amorphous form of InGaZnO4, In atom (neighbours O at 2.12, 2.14, 2.20 and 2.25 Å; H at 1.87 Å; nearest metal Zn at 2.98 Å; 1.87 Å from the defect) at an O vacancy holding one H (charge +1; as H on metal; the missing O was bonded to 2 In and 2 Zn; nearest metals In at 2.0 Å, Zn at 2.2 Å, Zn at 2.2 Å, In at 2.6 Å and Zn at 3.2 Å) | r2SCAN ΔSCF (remark: not checked against measurements; a learned potential made the glass; without the cell's charged background, about 0.2 eV higher per unit of positive charge) | ΔEB(In 3d) with respect to the pristine-film In average: 0.66 eV
amorphous InGaZnO_x (In/Ga/Zn molar ratio 2/1/1), In atom (neighbours O at 2.03, 2.04, 2.14, 2.24 and 2.34 Å; nearest metal Ga at 3.03 Å), no defects, quench #6 | HSE06 ΔSCF on r2SCAN geometries (remark: not checked against measurements; a learned potential made the glass) | ΔEB(In 3d) with respect to the pristine-film In average: 0.01 eV
In-Ga-O in the amorphous phase (In:Ga at. ratio 3:1), In atom (neighbours O at 2.09, 2.13, 2.16, 2.17 and 2.35 Å; H at 1.90 Å; nearest metal In at 3.05 Å; 1.9 Å from the defect) at interstitial H (charge -1; as H on metal; nearest metals In at 1.9 Å, In at 2.0 Å, In at 3.2 Å, In at 3.4 Å and In at 3.5 Å) | HSE06 ΔSCF on r2SCAN geometries (remark: not checked against measurements; a learned potential made the glass; usually not the lowest form at this charge; without the cell's charged background, about 0.2 eV higher per unit of positive charge) | ΔEB(In 3d) with respect to the pristine-film In average: -0.36 eV
In-Zn-O in the amorphous phase (In:Zn at. ratio 5:1), In atom (with a share of the trapped electrons; neighbours O at 2.16, 2.22, 2.26, 2.26 and 2.34 Å; nearest metal Zn at 3.12 Å; 5.85 Å from the defect) at interstitial H (charge -1; as a hydroxyl; nearest metals In at 2.6 Å, In at 2.7 Å, In at 2.8 Å, In at 2.9 Å and In at 2.9 Å) | LAK ΔSCF on r2SCAN geometries (remark: not checked against measurements; a learned potential made the glass; it may ionize in a larger cell; metals trap two of the electrons, and in HSE06 such forms are almost never as stable as charge +1; includes a lasting rearrangement of the glass; without the cell's charged background, about 0.2 eV higher per unit of positive charge) | ΔEB(In 3d) with respect to the pristine-film In average: -0.58 eV